HSE06 on r²SCAN+rVV10 geometries gives ZB Al0.75Sc0.25N containing 2.08% calcium and 2.08% zirconium (cation basis) (stress-free, one quasi-random Al34Sc12ZrCaN48 cell) (remark: not checked against measurements) a relative energy with respect to the wurtzite phase of 120.0 meV per formula unit. r²SCAN+rVV10 predicts that sphalerite-type Zn0.67Mg0.33O with Y occupying 8.33% of the cation sublattice and compensating vacancies occupying 4.17% of it (stress-free, one quasi-random Zn26Mg16Y4O48 cell) (remark: not checked against measurements) has a relative energy with respect to the wurtzite phase of 29.4 meV per formula unit.